Calculated properties

r2SCAN+rVV10 run on PtSnSe [P2_13, cubic], (100) surface plane finished: VBM depth below vacuum = 5.22 eV
r2SCAN+rVV10 run on HgAl2SiAs4 [P-42m, tetragonal] finished: volume = 23.2 A^3/atom
r2SCAN+rVV10, from the optical spectrum run on RbAg2 [P6/mmm] finished: plasma frequency of the Drude term = 4.44 eV
r²SCAN run on Sc3AlTa4O16 [P-1, triclinic], (110) surface plane finished: surface energy = 1.22 J m⁻²
r2SCAN+rVV10 run on (OF2)(SF6) [P-1] finished: theoretical bandgap = 4.14 eV
r2SCANh run on ZnWO3F2 [Pmma, orthorhombic], no spin finished: theoretical bandgap = 0.42 eV
BSE on r2SCAN run on Na2Ca(O2)2 [Immm, orthorhombic] finished: linear dichroism in O K-edge XAS = 16.28 Mb, energy of the first O K-edge peak below the conduction band minimum (BSE) = 4.8 eV
r²SCAN run on Sc12Ni6Ge [Im-3, cubic] finished: volume = 18.8 A^3/atom
r²SCAN run on NiZnSi [P4/nmm, tetragonal] finished: r2SCAN logarithmically averaged phonon energy ħω_log = 15.8 meV, λL (clean limit, r2SCAN) = 32 nm, coherence length ξ of the defect-free superconductor calculated with the r2SCAN functional = 729 nm, Fermi-surface variation of the superconducting energy gap Δ calculated with r2SCAN = 39 %, twice the first moment of the Eliashberg function α²F(ω) in r2SCAN = 231 meV², clean-limit depairing current density = 13 MA/cm²
GGA-PBEsol run on Zr2TaNb6Pb [P4/mmm, tetragonal] finished: shear modulus of elasticity = 22 GPa, Young modulus = 62 GPa
r²SCAN run on W3MoAl4B4 [Amm2, orthorhombic], (106) surface plane finished: surface energy = 2.45 J m⁻²
PBEsol, with HSE06's band energies run on beta-silver iodide finished: μ(m*_DOS/m0)^(3/2) for electrons = 21 cm2/V·s, product of the hole mobility and the 3/2 power of the relative DOS effective mass = 28 cm2/V·s, μh ⊥ c (tetragonal, trigonal or hexagonal) = 41 cm2/V·s, c-axis electron mobility (tetragonal, trigonal or hexagonal) = 230 cm2/V·s, ambipolar mobility = 63 cm2/V·s